First-principles data

Q: What does TM give for HfZr3N [Pm-3m]?
A: The heat of formation is -0.77 eV per atom.

Task: estimate the AM05 result for PbO2 [C2/m] (at 12 GPa).
Answer: density of electronic states g(E) within roughly 0.2 eV on either side of the Fermi level 0.196 states/eV per atom